Calculations on intermetallic Sc4CoCu2Ga (R-3m, no. 166) (+1.2% biaxial strain in the (10-10) plane) with PBEsol+DMFT yield a max. long-lived d moment (PM state) of 0.140 μ_B, a maximum short-time (τ = 0) d-shell moment of 1.437 μ_B and a quasiparticle mass enhancement of 1.052.
Calculations on intermetallic Ti2NiZn5 (I4/mmm, no. 139) (-1% biaxial strain in the (110) plane) with PBEsol+DMFT yield a max. long-lived d moment (PM state) of 0.418 μ_B, a maximum short-time (τ = 0) d-shell moment of 1.759 μ_B and a quasiparticle mass enhancement of 1.386.
Calculations on CrN (chromium nitride) (I4/mmm, no. 139) (-1% biaxial strain in the (110) plane) with PBEsol+DMFT yield a max. long-lived d moment (PM state) of 2.735 μ_B and a maximum short-time (τ = 0) d-shell moment of 2.967 μ_B.
Calculations on MnCo2InN (manganese cobalt indium nitride) (P4/mmm, no. 123) (+1.6% uniaxial strain along [001]) with PBEsol+DMFT yield a max. long-lived d moment (PM state) of 2.786 μ_B and a maximum short-time (τ = 0) d-shell moment of 3.117 μ_B.
With PBEsol+DMFT, we obtain for V5Ge3 (vanadium germanide) (P6_3/mcm, no. 193) (-2% uniaxial strain along [1-100]) a max. long-lived d moment (PM state) of 0.594 μ_B, a maximum short-time (τ = 0) d-shell moment of 2.022 μ_B and a quasiparticle mass enhancement of 1.537.
With PBEsol+DMFT, we obtain for Zr2Mn2CSi2 (I4/mmm, no. 139) a max. long-lived d moment (PM state) of 0.830 μ_B, a maximum short-time (τ = 0) d-shell moment of 2.029 μ_B and a quasiparticle mass enhancement of 2.004.
With PBEsol+DMFT, we obtain for intermetallic HfFe5 (F-43m, no. 216) a max. long-lived d moment (PM state) of 2.314 μ_B and a maximum short-time (τ = 0) d-shell moment of 2.643 μ_B.
Calculations on Ta2Co3NiSi4 (P-4m2) with PBEsol+DMFT yield a max. long-lived d moment (PM state) of 0.284 μ_B, a maximum short-time (τ = 0) d-shell moment of 1.341 μ_B and a quasiparticle mass enhancement of 1.286.
Calculations on HfTaMn2 (I41/amd) with PBEsol+DMFT yield a max. long-lived d moment (PM state) of 0.259 μ_B, a maximum short-time (τ = 0) d-shell moment of 1.827 μ_B and a quasiparticle mass enhancement of 1.328.
With PBEsol+DMFT, we obtain for Mn2Cu9Sb (P4/mmm) (at 3 GPa) a max. long-lived d moment (PM state) of 3.566 μ_B and a maximum short-time (τ = 0) d-shell moment of 3.686 μ_B.
Calculations on Cr3Hf2Ta3C8 (P2/m) with PBEsol+DMFT yield a max. long-lived d moment (PM state) of 1.354 μ_B and a maximum short-time (τ = 0) d-shell moment of 2.255 μ_B.
Calculations on Co2NiAl2 (R3m) with PBEsol+DMFT yield a max. long-lived d moment (PM state) of 0.736 μ_B, a maximum short-time (τ = 0) d-shell moment of 1.519 μ_B and a quasiparticle mass enhancement of 2.175.